Computed values

Task: estimate the harmonic transition-state theory on optB88-vdW//rev-vdW-DF2 result for the reaction SiHCl3* → SiHCl2* + Cl* on Si-terminated PtSi(011) (axes b < a < c) precovered with 6.3 Cl per nm² (1.58 nm² cell) (remark: the same calculation in rev-vdW-DF2 missed its lab check on clean surfaces' barriers; the barrier may be too high, as the path starts above the reactants' lowest state; the surface itself rearranges).
Answer: log10(k1/s⁻¹), forward step, T = 200 °C -13.2, log10(k1/s⁻¹), forward step, T = 300 °C -8.8, log10(k1/s⁻¹), forward step, T = 400 °C -5.8 and log10 γ (reaction probability per gas-phase collision with the surface, no blocking by the layer, 300 °C) -21.3

Task: estimate the harmonic transition-state theory on optB88-vdW//rev-vdW-DF2 result for the decomposition of MoI4* to MoI3* + I* over silicon-terminated tetragonal MoSi2(112) with preadsorbed hydrogen (7.3 atoms/nm²) (1.24 nm² cell) (remark: the same calculation in rev-vdW-DF2 missed its lab check on clean surfaces' barriers; the surface itself rearranges; the layer rearranges into a higher form than its reference, and a lower one may exist; it may split as it lands; may be too fast, as any rise to the separated fragments isn't counted).
Answer: log10(k1/s⁻¹), forward step, T = 200 °C 11.7, log10(k1/s⁻¹), forward step, T = 300 °C 11.8 and log10(k1/s⁻¹), forward step, T = 400 °C 11.9

Task: estimate the harmonic transition-state theory on optB88-vdW//rev-vdW-DF2 result for the splitting of surface-bound AlCl3 into surface-bound AlCl2 and Cl on the Al/Rh-terminated (110) face of RhAl already carrying 11.9 adsorbed fluorine atoms per square nanometer (1.01 nm² cell) (remark: the same calculation in rev-vdW-DF2 missed its lab check on clean surfaces' barriers; the surface itself rearranges; the layer rearranges into a lower form than its reference; an adsorbed state may be short-lived; it may split as it lands; counts from the reactant's rearranged layer; may include a further rebuilding of the surface; may be too fast, as any rise to the separated fragments isn't counted).
Answer: log10(k1/s⁻¹), forward step, T = 200 °C 12.1, log10(k1/s⁻¹), forward step, T = 300 °C 12.2 and log10(k1/s⁻¹), forward step, T = 400 °C 12.3

Q: What does harmonic transition-state theory on rev-vdW-DF2 give for the decomposition of *Al(CH3)2Cl to *Al(CH3)Cl and *CH3 over Al-terminated θ-CuAl2(001) already covered by 6.8 I adatoms per nm² (1.46 nm² cell) (remark: this method missed its lab check on clean surfaces' barriers; the saddle has no imaginary mode on a rigid slab; the surface itself rearranges; the layer rearranges into a higher form than its reference, and a lower one may exist; may be too fast, as any rise to the separated fragments isn't counted)?
A: The log10(k1/s⁻¹), forward step, T = 200 °C is -3.8, the log10(k1/s⁻¹), forward step, T = 300 °C is -1.3, the log10(k1/s⁻¹), forward step, T = 400 °C is 0.5 and the log10 γ (reaction probability per gas-phase collision with the surface, no blocking by the layer, 300 °C) is -13.5.

Task: estimate the harmonic transition-state theory on optB88-vdW//rev-vdW-DF2 result for the reaction Ru(cymene)(chd)* → Ru(chd)* + cymene* on Ru(10-15) precovered with 11.8 H per nm² (1.69 nm² cell, chd: 1,3-cyclohexadiene, cymene: p-cymene) (remark: the same calculation in rev-vdW-DF2 missed its lab check on clean surfaces' barriers; an adsorbate's ring lies on the surface, and has nearly left its metal; an adsorbed state may be short-lived; it may split as it lands; the barrier may be far too high, as the path may not begin at the reactant's lowest pose; the barrier may be far too high, as the top wasn't joined to the reactant; no saddle, as the path falls straight to the products; may be too fast, as any rise to the separated fragments isn't counted).
Answer: log10(k1/s⁻¹), forward step, T = 200 °C 9.9, log10(k1/s⁻¹), forward step, T = 300 °C 10.4 and log10(k1/s⁻¹), forward step, T = 400 °C 10.8

Q: What does harmonic transition-state theory on rev-vdW-DF2 give for Ti(CH3)Cl3* + H* → Ti(CH3)Cl2* + HCl* on the Si-terminated C49-TiSi2(021) surface (lattice parameters a < c < b) (remark: this method missed its lab check on barriers; an adsorbed state has a lower form, perhaps behind a barrier; only an estimate, as no saddle converged)?
A: The 200 °C forward rate constant per site at unit coverages, log10(k/s⁻¹) is 3.6, the 300 °C forward rate constant per site at unit coverages, log10(k/s⁻¹) is 5.2 and the 400 °C forward rate constant per site at unit coverages, log10(k/s⁻¹) is 6.3.

Task: estimate the harmonic transition-state theory on RPBE//rev-vdW-DF2 result for SiH3Cl* → SiH3* + Cl* on CoSi(100) (Co/Si-terminated) with 3.2 nm⁻² of preadsorbed N,N'-dimethylacetamidinate (1.56 nm² cell, Me-amd: N,N'-dimethylacetamidinate) (remark: the surface itself rearranges; the layer rearranges into a higher form than its reference, and a lower one may exist; it may split as it lands; the layer has a lower arrangement that the search missed; the reactant is unbound in this method, so this means little).
Answer: log10(k1/s⁻¹), forward step, T = 200 °C 2.4, log10(k1/s⁻¹), forward step, T = 300 °C 4.3 and log10(k1/s⁻¹), forward step, T = 400 °C 5.6

Task: estimate the harmonic transition-state theory on RPBE//rev-vdW-DF2 result for SiH2Cl2(ad) → SiH2Cl(ad) + Cl(ad) on Ni/Si-terminated NiSi(111) precovered with PF3 at 2.6 × 10¹⁴ cm⁻² (1.16 nm² cell) (remark: the saddle is mainly another motion than the bond's breaking; the reactant is unbound in this method, so this means little).
Answer: log10(k1/s⁻¹), forward step, T = 200 °C 3.1, log10(k1/s⁻¹), forward step, T = 300 °C 4.7 and log10(k1/s⁻¹), forward step, T = 400 °C 5.8

Task: estimate the harmonic transition-state theory on optB88-vdW//rev-vdW-DF2 result for the surface reaction Si3H8* + F* ⟶ SiH3SiH2SiH2* + HF* over Si-terminated TaSi2(10-12) with 15.7 nm⁻² of preadsorbed F (1.53 nm² cell) (remark: the same calculation in rev-vdW-DF2 missed its lab check on clean surfaces' barriers; the surface itself rearranges; the layer rearranges into a lower form than its reference; an adsorbed state may be short-lived; it may split as it lands; the layer rearranges into a higher form than its reference, and a lower one may exist; the layer has a lower arrangement that the search missed; the barrier may be far too high, as the path may not begin at the reactant's lowest pose; the search may have missed a lower arrangement of the layer; may include a further rebuilding of the surface).
Answer: 200 °C forward rate constant per site at unit coverages, log10(k/s⁻¹) -25.0, 300 °C forward rate constant per site at unit coverages, log10(k/s⁻¹) -18.5 and 400 °C forward rate constant per site at unit coverages, log10(k/s⁻¹) -13.9

Q: What does harmonic transition-state theory on r2SCAN+rVV10//rev-vdW-DF2 give for the reaction CH2CHCHCH2* → CH2CHCHCH* + H* on Rh(100) (remark: the same calculation in rev-vdW-DF2 missed its lab check on barriers)?
A: The log10(k1/s⁻¹), forward step, T = 200 °C is 8.9, the log10(k1/s⁻¹), forward step, T = 300 °C is 9.5, the log10(k1/s⁻¹), forward step, T = 400 °C is 10.0, the log10 of the reverse rate constant in s⁻¹ at 300 °C, per site at unit coverages is 7.9 and the log10 of the fraction of gas-phase collisions with the surface that lead to reaction at 300 °C is 0.0.

Q: What does harmonic transition-state theory on RPBE//rev-vdW-DF2 give for the dissociation of adsorbed RuHCl(CO)3 into adsorbed RuCl(CO)3 and H on the Al/Ru-terminated RuAl(110) surface?
A: The log10(k1/s⁻¹), forward step, T = 200 °C is 13.0, the log10(k1/s⁻¹), forward step, T = 300 °C is 13.1, the log10(k1/s⁻¹), forward step, T = 400 °C is 13.1 and the log10 of the reverse rate constant in s⁻¹ at 300 °C, per site at unit coverages is 7.7.

Task: estimate the harmonic transition-state theory on r2SCAN+rVV10//rev-vdW-DF2 result for the reaction Ir(C2H4)2(acac)* → Ir(C2H4)2* + acac* on Ir(211) precovered with 7.7 O per nm² (1.82 nm² cell, acac: acetylacetonate) (remark: the same calculation in rev-vdW-DF2 missed its lab check on clean surfaces' barriers; the barrier may be too high, as the path starts above the reactants' lowest state; only an estimate, as no saddle converged; may be too fast, as any rise to the separated fragments isn't counted).
Answer: log10(k1/s⁻¹), forward step, T = 200 °C -2.1, log10(k1/s⁻¹), forward step, T = 300 °C 0.5, log10(k1/s⁻¹), forward step, T = 400 °C 2.4 and log10 γ (reaction probability per gas-phase collision with the surface, no blocking by the layer, 300 °C) 0.0

Task: estimate the harmonic transition-state theory on optB88-vdW//rev-vdW-DF2 result for the reaction Zr(Cp)* + H* → Zr* + CpH* on Al-terminated D023-ZrAl3(110) (remark: the same calculation in rev-vdW-DF2 missed its lab check on barriers; a lower minimum lies just before the saddle; only an estimate, as no saddle converged).
Answer: 200 °C forward rate constant per site at unit coverages, log10(k/s⁻¹) -24.8, 300 °C forward rate constant per site at unit coverages, log10(k/s⁻¹) -18.2 and 400 °C forward rate constant per site at unit coverages, log10(k/s⁻¹) -13.5

Task: estimate the harmonic transition-state theory on r2SCAN+rVV10//rev-vdW-DF2 result for CH3 loss from Al(acac)(CH3)2* giving Al(acac)(CH3)* + CH3* on Mo(111) (acac: acetylacetonate) (remark: the same calculation in rev-vdW-DF2 missed its lab check on barriers).
Answer: log10(k1/s⁻¹), forward step, T = 200 °C 5.6, log10(k1/s⁻¹), forward step, T = 300 °C 7.1 and log10 of the reverse rate constant in s⁻¹ at 300 °C, per site at unit coverages 4.1

Task: estimate the harmonic transition-state theory on RPBE//rev-vdW-DF2 result for the surface reaction SiH4* + I* ⟶ SiH3* + HI* over Si-terminated NbSi2(10-12) with 5.2 nm⁻² of preadsorbed I (1.53 nm² cell) (remark: the layer rearranges into a higher form than its reference, and a lower one may exist; the barrier may be too high, as the path starts above the reactants' lowest state).
Answer: 200 °C forward rate constant per site at unit coverages, log10(k/s⁻¹) -12.3, 300 °C forward rate constant per site at unit coverages, log10(k/s⁻¹) -7.9 and 400 °C forward rate constant per site at unit coverages, log10(k/s⁻¹) -4.8

Q: What does harmonic transition-state theory on r2SCAN+rVV10//rev-vdW-DF2 give for the reaction Al(dmap)Cl* → AlCl* + dmap* on Al-terminated Ni2Al3(10-11) (dmap: 1-dimethylamino-2-propoxide) (remark: the same calculation in rev-vdW-DF2 missed its lab check on barriers; DFT didn't follow the whole path)?
A: The log10(k1/s⁻¹), forward step, T = 200 °C is -2.0, the log10(k1/s⁻¹), forward step, T = 300 °C is 0.6, the log10(k1/s⁻¹), forward step, T = 400 °C is 2.4 and the log10 of the reverse rate constant in s⁻¹ at 300 °C, per site at unit coverages is 0.3.

Task: estimate the harmonic transition-state theory on RPBE//rev-vdW-DF2 result for CH2* → CH* + H* on Al/Cu-terminated η2-CuAl(001) (axes b < c < a).
Answer: log10(k1/s⁻¹), forward step, T = 200 °C -4.0, log10(k1/s⁻¹), forward step, T = 300 °C -1.0, log10(k1/s⁻¹), forward step, T = 400 °C 1.2 and log10 of the reverse rate constant in s⁻¹ at 300 °C, per site at unit coverages 3.0

Q: What does harmonic transition-state theory on r2SCAN+rVV10//rev-vdW-DF2 give for loss of H from Rh(CH2CHCH2)(CO)2* giving Rh(CH2CHCH)(CO)2* + H* on Si-terminated MnP-type RhSi(011), axes b < a < c, pre-dosed with 12.6 Si per nm² (1.58 nm² cell) (remark: the same calculation in rev-vdW-DF2 missed its lab check on clean surfaces' barriers; an adsorbed state may be short-lived; the surface itself rearranges; the search may have missed a lower arrangement of the layer; may be too fast, as any rise to the separated fragments isn't counted)?
A: The log10(k1/s⁻¹), forward step, T = 200 °C is 2.0, the log10(k1/s⁻¹), forward step, T = 300 °C is 3.9 and the log10(k1/s⁻¹), forward step, T = 400 °C is 5.3.

Q: What does harmonic transition-state theory on r2SCAN+rVV10//rev-vdW-DF2 give for the reaction Ni(CH2CHCH2)(Cp)* → Ni(Cp)* + CH2CHCH2* on Si-terminated NiSi2(111) precovered with 2.6 N(CH3)2 per nm² (1.15 nm² cell) (remark: the same calculation in rev-vdW-DF2 missed its lab check on clean surfaces' barriers; may be too fast, as any rise to the separated fragments isn't counted)?
A: The log10(k1/s⁻¹), forward step, T = 200 °C is 9.1, the log10(k1/s⁻¹), forward step, T = 300 °C is 9.9, the log10(k1/s⁻¹), forward step, T = 400 °C is 10.5 and the log10 γ (reaction probability per gas-phase collision with the surface, no blocking by the layer, 300 °C) is 0.0.

Q: What does harmonic transition-state theory on r2SCAN+rVV10//rev-vdW-DF2 give for the reaction Pt(CH3)2(CO)2* + O* → Pt(CH3)2(CO)* + CO2* on Pt(111) (remark: the same calculation in rev-vdW-DF2 missed its lab check on barriers)?
A: The 200 °C forward rate constant per site at unit coverages, log10(k/s⁻¹) is 2.2, the 300 °C forward rate constant per site at unit coverages, log10(k/s⁻¹) is 4.1, the 400 °C forward rate constant per site at unit coverages, log10(k/s⁻¹) is 5.4 and the log10 of the reverse rate constant in s⁻¹ at 300 °C, per site at unit coverages is -0.2.

Task: estimate the harmonic transition-state theory on r2SCAN+rVV10//rev-vdW-DF2 result for AlHF2(ads) → AlF2(ads) + H(ads) on Al-terminated NiAl(100) (remark: the same calculation in rev-vdW-DF2 missed its lab check on barriers).
Answer: log10(k1/s⁻¹), forward step, T = 200 °C 7.8, log10(k1/s⁻¹), forward step, T = 300 °C 8.7, log10(k1/s⁻¹), forward step, T = 400 °C 9.4, log10 of the reverse rate constant in s⁻¹ at 300 °C, per site at unit coverages 8.8 and log10 of the fraction of gas-phase collisions with the surface that lead to reaction at 300 °C 0.0

Q: What does harmonic transition-state theory on rev-vdW-DF2 give for the reaction Hf(CH3)(Cp)* → Hf(CH3)* + (Cp)* on Si-terminated HfSi(210) (axes b < c < a) (remark: this method missed its lab check on barriers; the saddle has no imaginary mode on a rigid slab; the barrier may be too low, as DFT didn't follow the whole path; a much lower path may exist; DFT didn't follow the whole path)?
A: The log10(k1/s⁻¹), forward step, T = 200 °C is -11.5, the log10(k1/s⁻¹), forward step, T = 300 °C is -7.3, the log10(k1/s⁻¹), forward step, T = 400 °C is -4.4 and the log10 of the reverse rate constant in s⁻¹ at 300 °C, per site at unit coverages is 5.2.

Q: What does harmonic transition-state theory on optB88-vdW//rev-vdW-DF2 give for the surface step TaBr5* + Al* → TaBr4* + AlBr* on the Al-terminated Al3Ta(110) surface carrying 17.2 preadsorbed Al per nm² (1.4 nm² cell) (remark: the same calculation in rev-vdW-DF2 missed its lab check on clean surfaces' barriers; the saddle has no imaginary mode on a rigid slab; may be too fast, as any rise to the separated fragments isn't counted)?
A: The 200 °C forward rate constant per site at unit coverages, log10(k/s⁻¹) is 8.2, the 300 °C forward rate constant per site at unit coverages, log10(k/s⁻¹) is 8.8 and the 400 °C forward rate constant per site at unit coverages, log10(k/s⁻¹) is 9.3.

Task: estimate the harmonic transition-state theory on r2SCAN+rVV10//rev-vdW-DF2 result for the reaction Co(tmeda)Cl2* + BH2* → Co(tmeda)Cl* + BH2Cl* on Co(0001) (tmeda: tetramethylethylenediamine) (remark: the same calculation in rev-vdW-DF2 missed its lab check on barriers; a bond is so stretched that an adsorbate may be little more than its pieces; its magnetic state may differ from rev-vdW-DF2's; the barrier may be far too high, as the path may not begin at the reactant's lowest pose; the path's real top is probably higher; only an estimate, as no saddle converged; further bonds break past the saddle).
Answer: 200 °C forward rate constant per site at unit coverages, log10(k/s⁻¹) -6.3, 300 °C forward rate constant per site at unit coverages, log10(k/s⁻¹) -3.1 and 400 °C forward rate constant per site at unit coverages, log10(k/s⁻¹) -0.8